compound, symmetry, system, theory, remark, result
NbMn6AlC2, Fm-3m, -, r2SCAN, -, formation energy -0.09 eV per atom
cubic Sr₃SnO₄, I-43m, -, r2SCAN, -, formation energy -2.59 eV per atom
triclinic YPtTiTe₅, P1, -, r2SCAN+rVV10, the magnetic order is undecided, largest local moment 0.52 μ_B; saturation magnetisation μ_0M_s 0.01 T; magnitude of the spin polarisation P at the Fermi energy 38 %
rhombohedral LiCoNi₄Ga₂, R-3m, (01-15) surface, PBEsol, -, surface energy γ 1.80 J/m2